Computed values

cesium hydroxide in Pnma by r2SCAN meta-GGA => occupation n_5p per Cs atom 5.9, band center ε_5p − E_VBM of occupied Cs states -7.16 eV, occupation n_2p per O atom 5.2, band center ε_2p − E_VBM of occupied O states -1.15 eV, occupation n_1s per H atom 0.3, band center ε_1s − E_VBM of occupied H states -3.94 eV
CdMn3Br8 in R-3m by r²SCAN+U+rVV10 => occupation n_4d per Cd atom 10, band center ε_4d − E_VBM of occupied Cd states -7.54 eV, occupation n_3d per Mn atom 5.2, band center ε_3d − E_VBM of occupied Mn states -3.23 eV, occupation n_4p per Br atom 5.6, band center ε_4p − E_VBM of occupied Br states -2.12 eV
RbTl2NpCl8 in P2/m by r²SCAN+rVV10 => occupation n_4p per Rb atom 6.0, mean energy of the filled rubidium 4p states measured from the Fermi level -9.43 eV, occupation n_6s per Tl atom 1.8, mean energy of the filled thallium 6s states measured from the Fermi level -3.42 eV, occupation n_6p per Tl atom 0.8, occupation n_6d per Np atom 2.1
La2CoGeO6 in P2_1/c by r²SCAN+U => occupation n_4s per Ge atom 0.6, band center ε_4s − E_VBM of occupied Ge states -8.02 eV, occupation n_4p per Ge atom 0.9, band center ε_4p − E_VBM of occupied Ge states -5.10 eV, occupation n_2p per O atom 4.9, band center ε_2p − E_VBM of occupied O states -2.79 eV